[optB88-vdW//rev-vdW-DF2] decomposition of adsorbed MoO(N(CH₃)₂) to adsorbed Mo(N(CH₃)₂) and adsorbed O on Mo(110) (remark: the same calculation in rev-vdW-DF2 missed its lab check; no saddle, as the path falls straight to the products): E_a along the proposed path (from the adsorbed reactant) = 0.38 eV
[r2SCAN] Si [Fd-3m], ordered alloy with Se on 1 of 16 Si sites, neutral Si15Se cell of symmetry F-43m, in tension along [111], other stresses relaxed: dilatation at 1% applied strain in tension = 0.4 %, dilatation at 2.5% applied strain in tension = 1.1 %, dilatation at 3.1% applied strain in tension = 1.5 %, dilatation at 3.8% applied strain in tension = 1.8 %, dilatation at 4.1% applied strain in tension = 2.0 %
[r2SCAN] substitutional Al_Hf in a Mo(110)/m-HfO₂(010)/Mo(110) stack with 5.6 excess O atoms per nm², within the monoclinic HfO₂ layer, d = 10.6 Å from the electrode's outermost plane, interface 2, 7 O neighbours, 9.4×10¹³ cm^-2 (remark: one site in one model): defect charge state q at the Fermi level of the electrode = -1 e, change in the electrode's Bader electron count caused by the defect = -0.36, QTAIM atomic charge of Al = 2.60 e, d(Al–O), shortest bond of the Al atom = 1.85 Å
[RPA+rSE@PBEsol//r²SCAN+rVV10] ZrCl₄/monoclinic HfO₂(1̄11) adsorption system, bare surface, undissociated, 0.76 molecules/nm² (remark: not checked against measurements; partly dissociated, with a bond stretched by over 18%): adsorbate binding energy E_b (more negative = stronger binding) = -3.60 eV
[rev-vdW-DF2] transition state for O diffusion into Al-terminated Al₃Ta(110), the most weakly bound atom of an adsorbed layer of 4.3 O atoms/nm² (3 per cell), with the others left on the surface, between its most stable site up to 2.15 Å deep and that 2.15 to 5 Å deep: lower frequency of the two O modes orthogonal to the reaction coordinate in a rigid host = 329 1/cm, O vib. freq. (fixed host, higher of 2 modes ⊥ to path) = 713 1/cm
[B2GP-PLYP-D3(BJ)//ωB97X-D3(BJ)] SbF₂ + O⁺ + 2e⁻ channel in the electron ionization of gas-phase SbOF₂ (remark: not checked against measurements): thermochemical onset at 0 K = 16.73 eV
[RPBE//rev-vdW-DF2] Rh(C₂H₄)(CO)₂(ads) → Rh(CO)₂(ads) + C₂H₄(ads) on mixed-terminated (Al/Rh) RhAl(110): energy barrier for the surface reaction from the adsorbed initial state = 0.56 eV
[optB86b-vdW on r²SCAN geometries] tantalum hemicarbide (Ta₂C) [P3̄m1], Si on the Ta site, chemical potentials bounded by the elemental phases or spontaneous vacancy formation, competing compounds not considered (remark: not checked against measurements): E_sol(Si), Ta-rich, μ_Si = E_bulk(Si) = 2.90 eV, E_sol(Si), C-rich, μ_Si = E_bulk(Si) = 1.90 eV